Calculated properties

Calculations on AlCl3 adsorbed on bare monoclinic ZrO2(001) (coverage 0.93 per nm², reacted: split into AlCl2 (on O and Zr) and Cl (on Zr), 1 Al-Cl bond opened) with rev-vdW-DF2//r2SCAN+rVV10 (remark: not checked against measurements; counts from the monomer, though the vapour can be largely dimers; the surface is metastable, as it has a lower form; other products may be lower) yield an energy change on reactive adsorption of the gas-phase molecule (negative if exothermic) of -4.37 eV.
Calculations on an isolated HfO<sub>2</sub>(010) slab of 8 cation layers cleaved from the bulk polar orthorhombic Pmn21 phase (indexing cell: 3.4 × 5.1 × 3.8 Å, adsorbates: none) with r2SCAN+rVV10 (remark: not checked against measurements; it may have no barrier to the lower form; only metastable) yield an effective coordination number (ECN) in cation layer 1 from the surface, top and bottom averaged of 5.05, an effective coordination number (ECN) in cation layer 2 from the surface, top and bottom averaged of 6.15, an effective coordination number (ECN) in cation layer 3 from the surface, top and bottom averaged of 6.55 and an effective coordination number (ECN) in cation layer 4 from the surface, top and bottom averaged of 6.6.
With DFT (r2SCAN), we obtain for a Ga atom (bonded to 4 O at 1.79 to 1.92 Å) in amorphous mixed oxide of indium, gallium and zinc in the atomic proportions 4:1:1 (undefected host, quenched structure no. 2) (remark: such values missed their lab check; a learned potential made the glass) a ⁷¹Ga C_Q of 18.6 MHz and an EFG asymmetry parameter η of 0.59.
With r2SCAN-D4//PBE0-D3(BJ), we obtain for the gas-phase reaction CHCCHCCF2 → CHCCHCCF + F (remark: not checked against measurements) a ΔH<sub>r</sub>(T = 298 K) of 445.3 kJ mol⁻¹.